Compound & Symmetry & Functional & Result \\
\hline
FeP5O15 & P21/m & r2SCAN+U+rVV10 shifted to the HSE06 gap & n (E ∥ b, λ = 589 nm) 1.61; refractive index at 589 nm at 52° to the c axis 1.62; RI at 589 nm (vibration direction 36° from a) 1.85 \\
F6 Na1 Pb1 Rb2 & #87 & r2SCAN shifted to the HSE06 gap & n(E ⊥ c) at 589 nm 1.45; refractive index along the c axis at 589 nm 1.31 \\
K1 Mo1 O6 Sb1 & #46 & r2SCAN shifted to the HSE06 gap & refractive index n along [100] at λ = 589 nm 2.00; n (E ∥ b, λ = 589 nm) 2.04; refractive index along the c axis at 589 nm 1.99 \\
Mn1 O5 Zn4 & #8 & r2SCAN+U shifted to the HSE06 gap & RI at 589 nm (vibration direction 36° from a) 2.13; n(589 nm) at 42° from the b axis 2.18; refractive index at 589 nm at 38° to the c axis 2.22 \\
Cs1 Cu1 Pu1 S3 & #63 & r2SCAN+rVV10 shifted to the HSE06 gap & refractive index n along [100] at λ = 589 nm 3.34; n (E ∥ b, λ = 589 nm) 2.37; refractive index along the c axis at 589 nm 4.02 \\
RbCuS & Pnma & r2SCAN+rVV10 shifted to the HSE06 gap & refractive index n along [100] at λ = 589 nm 1.85; n (E ∥ b, λ = 589 nm) 2.28; refractive index along the c axis at 589 nm 1.92 \\
Fr2Cu3ZrF12 & R-3m & r2SCAN shifted to the HSE06 gap & n(E ⊥ c) at 589 nm 1.54; refractive index along the c axis at 589 nm 1.47 \\
Br6 Li1 Na1 Pa1 & #163 & r2SCAN+rVV10 shifted to the HSE06 gap & n(E ⊥ c) at 589 nm 1.81; refractive index along the c axis at 589 nm 1.80 \\
Cd4 Te5 Zn1 & #160 & r2SCAN+rVV10 shifted to the HSE06 gap & n(E ⊥ c) at 589 nm 2.98; refractive index along the c axis at 589 nm 3.02 \\
C$_{10}$H$_{6}$O$_{2}$S$_{2}$ & #14 & r2SCAN+rVV10 shifted to the HSE06 gap & refractive index at 589 nm at 26° to the c axis 2.08; RI at 589 nm (vibration direction 34° from a) 2.14; n (E ∥ b, λ = 589 nm) 2.19 \\
C22H18N2O4 & P-1 & r2SCAN+rVV10 shifted to the HSE06 gap & RI at 589 nm (vibration direction 26° from a) 1.54; refractive index at 589 nm at 31° to the c axis 1.98; n(589 nm) at 49° from the b axis 2.18 \\
F11 Mn6 O1 & #8 & r2SCAN+U shifted to the HSE06 gap & RI at 589 nm (vibration direction 45° from a) 1.49; n (E ∥ b, λ = 589 nm) 1.57; refractive index at 589 nm at 25° to the c axis 2.02 \\
I1 Np1 O2 & #11 & r2SCAN+rVV10 shifted to the HSE06 gap & RI at 589 nm (vibration direction 4° from a) 2.57; refractive index at 589 nm at 17° to the c axis 3.35; refractive index at 589 nm nearly normal to the ac plane 3.72 \\
Br2 Cs2 I4 V1 & #2 & r2SCAN+U+rVV10 shifted to the HSE06 gap & RI at 589 nm (vibration direction 31° from a) 1.79; n(589 nm) at 40° from the b axis 1.98; refractive index at 589 nm at 38° to the c axis 2.06 \\
CmSb$_{3}$O$_{9}$ & #63 & r2SCAN shifted to the HSE06 gap & refractive index n along [100] at λ = 589 nm 1.93; n (E ∥ b, λ = 589 nm) 1.99; refractive index along the c axis at 589 nm 2.02 \\
K2BaCeBr8 & Pmmm & r2SCAN+rVV10 shifted to the HSE06 gap & refractive index n along [100] at λ = 589 nm 2.44; n (E ∥ b, λ = 589 nm) 1.97; refractive index along the c axis at 589 nm 2.61 \\
C$_{14}$H$_{7}$N$_{4}$O$_{12}$Rb & #2 & r2SCAN+rVV10 shifted to the HSE06 gap & n(589 nm) at 36° from the b axis 1.59; refractive index at 589 nm at 14° to the c axis 1.87; RI at 589 nm (vibration direction 54° from a) 1.99 \\
Gd1 O8 Sc1 V2 & #119 & r2SCAN shifted to the HSE06 gap & n(E ⊥ c) at 589 nm 2.10; refractive index along the c axis at 589 nm 2.29 \\
Cd1 Cl8 Co2 K1 & #2 & r2SCAN+U+rVV10 shifted to the HSE06 gap & n(589 nm) at 49° from the b axis 1.50; refractive index at 589 nm at 44° to the c axis 1.65; RI at 589 nm (vibration direction 10° from a) 1.76 \\
Mn1 S6 Ti2 & #12 & r2SCAN+rVV10 shifted to the HSE06 gap & refractive index at 589 nm at 12° to the c axis 3.47; RI at 589 nm (vibration direction 29° from a) 4.16; n (E ∥ b, λ = 589 nm) 4.13 \\
K1 O4 Sr1 V1 & #62 & r2SCAN shifted to the HSE06 gap & refractive index n along [100] at λ = 589 nm 1.89; n (E ∥ b, λ = 589 nm) 1.87; refractive index along the c axis at 589 nm 1.88 \\
Cl6 Rb1 Y1 Zn1 & #163 & r2SCAN+rVV10 shifted to the HSE06 gap & n(E ⊥ c) at 589 nm 1.70; refractive index along the c axis at 589 nm 1.68 \\
Na3 O6 Pa1 Sr2 & #12 & r2SCAN shifted to the HSE06 gap & n(589 nm, E ⊥ ab) 1.75; refractive index n along [100] at λ = 589 nm 1.81; n (E ∥ b, λ = 589 nm) 1.81 \\
Br6 Nb1 Rb2 & #139 & r2SCAN+rVV10 shifted to the HSE06 gap & n(E ⊥ c) at 589 nm 2.03; refractive index along the c axis at 589 nm 2.15 \\
C20H22CuO4 & P-1 & r2SCAN+rVV10 shifted to the HSE06 gap & refractive index at 589 nm at 42° to the c axis 1.54; n(589 nm) at 41° from the b axis 1.91; RI at 589 nm (vibration direction 41° from a) 2.23 \\
Cd1 Cu1 O2 Rb1 & #13 & r2SCAN shifted to the HSE06 gap & refractive index at 589 nm for light polarized almost perpendicular to the bc plane 1.96; n (E ∥ b, λ = 589 nm) 2.05; refractive index at 589 nm at 4° to the c axis 2.18 \\
Ge2 Li3 Pa1 Se6 & #12 & r2SCAN shifted to the HSE06 gap & n(589 nm, E ⊥ ab) 3.07; refractive index n along [100] at λ = 589 nm 3.63; n (E ∥ b, λ = 589 nm) 3.64 \\
Au1 Ba1 F4 & #140 & r2SCAN shifted to the HSE06 gap & n(E ⊥ c) at 589 nm 1.63; refractive index along the c axis at 589 nm 1.69 \\
Cl6 Cs1 Pb1 Rh1 & #149 & r2SCAN+rVV10 shifted to the HSE06 gap & n(E ⊥ c) at 589 nm 1.90; refractive index along the c axis at 589 nm 1.85 \\
Ni3 O8 Pa2 & #12 & r2SCAN+U shifted to the HSE06 gap & refractive index at 589 nm at 17° to the c axis 2.13; n(589 nm) at 14° from the b axis 2.27; RI at 589 nm (vibration direction 21° from a) 2.27 \\
K2 Ni1 Se2 & #71 & r2SCAN+rVV10 shifted to the HSE06 gap & refractive index n along [100] at λ = 589 nm 2.76; n (E ∥ b, λ = 589 nm) 2.36; refractive index along the c axis at 589 nm 2.00 \\
Ag1 Cs2 Li1 Se2 & #72 & r2SCAN+rVV10 shifted to the HSE06 gap & refractive index n along [100] at λ = 589 nm 2.41; n (E ∥ b, λ = 589 nm) 2.33; refractive index along the c axis at 589 nm 2.41 \\